Calculated properties

monoclinic Cu2In2SeS3 (C2) | an optimally tuned hybrid with spin-orbit coupling | computed band gap 1.30 eV; vs expt.: CuInS1.5Se0.5 (alloy, I-42d): band gap = 1.3 eV (film, spray pyrolysis)